First-principles data

According to r²SCAN+rVV10, acetone adsorbed on α-quartz SiO2(0001) with 9.7 geminal silanols per nm² (0.70 intact molecules per nm²) has a minimum H-bond length, surface O-H···O (H···acceptor distance) of 1.59 Å, a largest Δr(C–C) upon adsorption of -0.014 Å and a maximum adsorption-induced C–O bond length change of 0.012 Å.